{"compound": "Al(C2H5)3F on Al-terminated RuAl(100)", "method": "rev-vdW-DF2", "remark": "this method missed its lab check; some starts fell apart, so it may be short-lived", "energy of formation from Al(s), CH4(g), HF(g) and H2(g) [eV]": 0.63}
{"compound": "F_i in a-InGaZnO4", "system": "at a site where it rests at charge -1 as a fluoride ion, with F bonded to Ga at 2.06 Å, Ga at 2.23 Å, In at 2.24 Å, In at 2.61 Å, Fermi level at the conduction band minimum, against ½F2", "method": "DD-PBE0", "remark": "a learned potential made the glass; not checked against measurements; one site in one model", "formation energy at charge -1 [eV]": -3.19}